Calculated properties

crystal  case  theory  remark  initial-state ΔBE(O 1s) vs. the O mean in the defect-free film [eV]  O 1s binding energy shift in the initial-state approximation, relative to the same atom without the defect [eV]
low-density amorphous InGaZnO4 (4.75 g/cm³)  O atom (bonded to 2 In and 1 Ga; 2.86 Å from the defect) at an O vacancy holding one H (charge -1; as H on metal; the missing O was bonded to 2 In and 1 Ga; nearest metals Ga at 1.9 Å, In at 2.0 Å, In at 3.1 Å, Zn at 3.1 Å and In at 3.8 Å)  r²SCAN  not checked against measurements; a learned potential made the glass; it may ionize in a larger cell; metals trap two of the electrons, and in HSE06 such forms are almost never as stable as charge +1; without the cell's charged background, about 0.2 eV higher per unit of positive charge; with the core hole its sign may differ  0.24  0.06